{"formula": "the reaction SiClCH2CHCH2* → SiCH2CHCH2* + Cl* on Si-terminated MnP-type RhSi(011) (axes b < a < c)", "xc": "rev-vdW-DF2", "remark": "not checked against measurements", "ΔE_r (each adsorbed species calculated separately) [eV]": -0.07}
{"formula": "surface reaction AlFI3_ads → AlFI2_ads + I_ads on RhAl(110), Al/Rh termination", "xc": "RPBE//rev-vdW-DF2", "remark": "this method puts whole depositions too far uphill; an adsorbate has partly split; a bond is so stretched that an adsorbate may be little more than its pieces", "ΔE_r (each adsorbed species calculated separately) [eV]": -0.39}
{"formula": "the reaction BC* → B* + C* on Al/Co-terminated CoAl(110)", "xc": "optB88-vdW//rev-vdW-DF2", "remark": "not checked against measurements", "ΔE_r (each adsorbed species calculated separately) [eV]": -0.48}
{"formula": "reaction HMe-amd* → Me-amd* + H* on Si-terminated IrSi(011) (axes b < a < c)", "case": "HMe-amd: N,N'-dimethylacetamidine, Me-amd: N,N'-dimethylacetamidinate", "xc": "rev-vdW-DF2", "remark": "not checked against measurements", "ΔE_r (each adsorbed species calculated separately) [eV]": -0.25}
{"formula": "amorphous SiO2 with 4.1 OH/nm²", "case": "reaction OH* + iPrOH → OiPr* + H2O (iPrOH = isopropanol), lateral cell area: 1.45 nm²", "xc": "rev-vdW-DF2//r2SCAN+rVV10", "remark": "not checked against measurements; one patch of a glass that a learned potential made; the gaseous product is hardly bound there; the slab has a lower form", "final-state energy with products adsorbed, relative to reactants at infinite separation [eV]": -0.14}
{"formula": "N,N'-dimethylacetamidinate (Me-amd) dissociation Al(Me-amd)I2* → AlI2* + Me-amd* on Al/Ir-terminated IrAl(110)", "case": "Me-amd: N,N'-dimethylacetamidinate", "xc": "r2SCAN+rVV10//rev-vdW-DF2", "remark": "this method puts whole depositions too far uphill; an adsorbate has partly split", "ΔE_r (each adsorbed species calculated separately) [eV]": 0.20}
{"formula": "amorphous HfO2 with 6.7 OH per nm²", "case": "reaction [C5H7O2]* + HfI4 → I* + [C5H7O2]HfI3* at a full inhibitor layer of acetylacetone (enol) (bound by Hacac + OH* → C5H7O2* + H2O; 3.3 per nm²), less one molecule per cell,, 1.19 nm² cell", "xc": "HSE06-D3(BJ)//r2SCAN+rVV10", "remark": "not checked against measurements; one patch of a glass that a learned potential made", "final-state energy with products adsorbed, relative to reactants at infinite separation [eV]": -0.34}
{"formula": "reaction Al(hfac)(CH3)2* → Al(CH3)2* + hfac* on Rh(111)", "case": "hfac: hexafluoroacetylacetonate", "xc": "optB88-vdW//rev-vdW-DF2", "remark": "this method puts whole depositions too far uphill; a bond is so stretched that an adsorbate may be little more than its pieces", "ΔE_r (each adsorbed species calculated separately) [eV]": 0.96}
{"formula": "bare W(110)", "case": "reaction [C5H4N]* + Hf(NMe2)4 → NMe2* + [C5H4N]Hf(NMe2)3* (Hf(NMe2)4 = tetrakis(dimethylamido)hafnium) at a full inhibitor layer of pyridine (bound by pyridine → C5H4N* + ½ H2; 4.7 per nm²), less one molecule per cell,, 1.48 nm² cell", "xc": "r2SCAN+rVV10", "remark": "not checked against measurements", "final-state energy with products adsorbed, relative to reactants at infinite separation [eV]": -0.84}
{"formula": "BH2N(CH3)2(a) → BHN(CH3)2(a) + H(a) on the Mo(111) facet", "xc": "r2SCAN+rVV10//rev-vdW-DF2", "remark": "not checked against measurements", "ΔE_r (each adsorbed species calculated separately) [eV]": -0.32}
{"formula": "H-covered Ge(001)-2×1", "case": "reaction Sn (second layer) + Ge (top layer) → Sn (top layer) + Ge (second layer) (direct exchange between the top two layers; the two bonded atoms swap places directly, with no adatom or vacancy to help), 2.56 nm² cell", "xc": "rev-vdW-DF2//r2SCAN+rVV10", "remark": "not checked against measurements", "energy change of the reaction [eV]": 0.00}
{"formula": "clean ruthenium (0001) surface", "case": "reaction SiH2Cl* → SiH2* + Cl* (further dissociation; following SiH2Cl2 → SiH2Cl* + Cl*; the grafted Si is bonded to three Ru of the surface), 1.01 nm² slab cell", "xc": "rev-vdW-DF2//r2SCAN+rVV10", "remark": "not checked against measurements; a ligand had already left the adsorbed group, unlike in the equation; the starting fragment isn't quite the equation's", "energy change of the reaction [eV]": -0.37, "reaction energy to the product, at the best site found [eV]": -0.54}
{"formula": "amorphous TiO2 with 4.1 OH/nm²", "case": "reaction [C2H5O]* + HfCl4 → Cl* + [C2H5O]HfCl3 at a full inhibitor layer of ethanol (bound by EtOH + OH* → C2H5O* + H2O; 4.1 per nm²), lateral cell area: 1.46 nm²", "xc": "r2SCAN+rVV10", "remark": "not checked against measurements; one patch of a glass that a learned potential made", "reaction energy from the separated reactants to the separated products [eV]": -0.07}
{"formula": "Si(001)-(2×1) with no spectator adsorbates around the reaction site", "case": "reaction GeH2* → Ge* + H2(g) (elimination from an adsorbed fragment; the group's H leaves with one of its own H atoms) bridging the two atoms of one dimer (Si and Si), 2.36 nm² slab cell", "xc": "RPBE//r2SCAN+rVV10", "remark": "not checked against measurements", "overall reaction energy, products separated [eV]": 0.56}
{"formula": "amorphous Al2O3 with 7.2 OH/nm²", "case": "reaction Hf(MeCp)2Me(OMe) → Hf(MeCp)2(OMe)* + Me* (Hf(MeCp)2Me(OMe) = methoxo(methyl)bis(methylcyclopentadienyl)hafnium), lateral cell area: 2.22 nm²", "xc": "HSE06-D3(BJ)//r2SCAN+rVV10", "remark": "not checked against measurements; one patch of a glass that a learned potential made; other bonds change too; the slab has a lower form", "final-state energy with products adsorbed, relative to reactants at infinite separation [eV]": -0.86}
{"formula": "bond cleavage in MoO(OH)Cl2* yielding Mo(OH)Cl2* and O* on the Mo/N-terminated (001) facet of β-phase Mo2N", "xc": "RPBE//rev-vdW-DF2", "remark": "this method puts whole depositions too far uphill", "ΔE_r (each adsorbed species calculated separately) [eV]": 1.12}
{"formula": "TiN (100), bare", "case": "reaction CF3C2H4SH → C3H4F3S* + H* (by S-H scission, on the surface's metal atoms), lateral cell area: 1.16 nm²", "xc": "r2SCAN+rVV10", "remark": "not checked against measurements", "final-state energy with products adsorbed, relative to reactants at infinite separation [eV]": -1.43}
{"formula": "reaction Ir(acac)* + O* → Ir(CH3C(O)CC(CH3)O)* + OH* on Ir(211)", "case": "acac: acetylacetonate", "xc": "optB88-vdW//rev-vdW-DF2", "remark": "this method puts whole depositions too far uphill", "ΔE_r (each adsorbed species calculated separately) [eV]": 0.05}
{"formula": "SiBr2* → SiBr* + Br* on Si-terminated C54-TiSi2(111) (17.6 preadsorbed Si/nm²)", "case": "simulation cell of 1.36 nm² in the surface plane", "xc": "rev-vdW-DF2", "remark": "not checked against measurements; the surface itself rearranges; the layer rearranges into a lower form than its reference; the layer has a lower arrangement that the search missed; the search may have missed a lower arrangement of the layer", "ΔE_r (each adsorbed species calculated separately) [eV]": -0.40}
{"formula": "MoOI4* → MoOI3* + I* on the Si-terminated (10-11) surface of hexagonal MoSi2", "xc": "r2SCAN+rVV10//rev-vdW-DF2", "remark": "this method puts whole depositions too far uphill; the surface itself rearranges", "ΔE_r (each adsorbed species calculated separately) [eV]": -1.12}
{"formula": "the reaction Ti(CH2)Cl3* → TiCl3* + CH2* on Al-terminated γ-TiAl(110)", "xc": "r2SCAN+rVV10//rev-vdW-DF2", "remark": "this method puts whole depositions too far uphill; the energy of spin polarization is rev-vdW-DF2's; the slab's lower magnetic state isn't used", "ΔE_r (each adsorbed species calculated separately) [eV]": -0.26}
{"formula": "amorphous Si3N4, surface groups: 4.3 NH2/nm² + 4.3 NH/nm²", "case": "reaction PhCOOH → C7H5O2* + H* (PhCOOH = benzoic acid), lateral cell area: 1.16 nm²", "xc": "HSE06-D3(BJ)//r2SCAN+rVV10", "remark": "not checked against measurements; its edge-sharing tetrahedra may be unusually reactive; one patch of a glass that a learned potential made; the slab has a lower form", "final-state energy with products adsorbed, relative to reactants at infinite separation [eV]": -1.40}
{"formula": "the reaction AlCpI2* → AlI2* + (Cp)* on Al/Sc-terminated Al3Sc(111)", "xc": "r2SCAN+rVV10//rev-vdW-DF2", "remark": "this method puts whole depositions too far uphill", "ΔE_r (each adsorbed species calculated separately) [eV]": -0.43}
{"formula": "reaction Al(CH3)(Cp)* → Al(CH3)* + (Cp)* on Al-terminated Al3Ta(110)", "xc": "optB88-vdW//rev-vdW-DF2", "remark": "this method puts whole depositions too far uphill", "ΔE_r (each adsorbed species calculated separately) [eV]": 0.11}
{"formula": "the reaction CH3CN* → CH2CN* + H* on Si-terminated CoSi2(111)", "xc": "RPBE//rev-vdW-DF2", "remark": "not checked against measurements", "ΔE_r (each adsorbed species calculated separately) [eV]": 0.57}
{"formula": "the reaction CHCO* → CH* + CO* on Ni(111)", "xc": "RPBE//rev-vdW-DF2", "remark": "not checked against measurements", "ΔE_r (each adsorbed species calculated separately) [eV]": -0.91}
{"formula": "surface reaction CH2CCHCC_ads → CHCCHCC_ads + H_ads on NiAl(110), Al/Ni termination", "xc": "RPBE//rev-vdW-DF2", "remark": "not checked against measurements", "ΔE_r (each adsorbed species calculated separately) [eV]": 0.68}
{"formula": "amorphous Ta2O5 with 4.7 OH/nm²", "case": "reaction O-H* + Mo(PhEt)2 → O-Mo(PhEt)(PhEt·H)* (Mo(PhEt)2 = bis(ethylbenzene)molybdenum), lateral cell area: 1.27 nm²", "xc": "rev-vdW-DF2//r2SCAN+rVV10", "remark": "not checked against measurements; one patch of a glass that a learned potential made; the path runs on past a lower product; the slab has a lower form", "final-state energy with products adsorbed, relative to reactants at infinite separation [eV]": -0.66}
{"formula": "H-covered Ge(001)-2×1, with one Sb atom as the first atom's partner in its dimer", "case": "reaction H* + H* → H2(g) (recombinative desorption) at neighbouring atoms of two dimers in one row (Ge-H and Ge-H), no H on Sb, 2.56 nm² cell", "xc": "rev-vdW-DF2//r2SCAN+rVV10", "remark": "not checked against measurements", "overall reaction energy, products separated [eV]": 1.12, "reaction energy ΔE before by-product desorption, products adsorbed [eV]": 1.06, "ΔE_des of the gaseous product [eV]": 0.06}
{"formula": "otherwise uncovered (110) surface of In0.5Ga0.5P", "case": "reaction CH3* + H* → CH4(g) (recombinative desorption) at two bonded surface atoms (Ga-CH3 and P-H), 1.36 nm² slab cell", "xc": "RPBE//r2SCAN+rVV10", "remark": "not checked against measurements; one random arrangement of the alloy", "overall reaction energy, products separated [eV]": -0.42, "reaction energy ΔE before by-product desorption, products adsorbed [eV]": -0.26, "ΔE_des of the gaseous product [eV]": -0.16}
{"formula": "splitting of CH2CCH2* into co-products CH2C* and CH2* on the (111) face of copper", "xc": "r2SCAN+rVV10//rev-vdW-DF2", "remark": "not checked against measurements", "ΔE_r (each adsorbed species calculated separately) [eV]": 0.96}
{"formula": "dissociation of adsorbed CH3CH into adsorbed CH3 and CH on Si-terminated ZrSi2(021) (lattice parameters c < a < b)", "xc": "r2SCAN+rVV10//rev-vdW-DF2", "remark": "not checked against measurements", "ΔE_r (each adsorbed species calculated separately) [eV]": -1.01}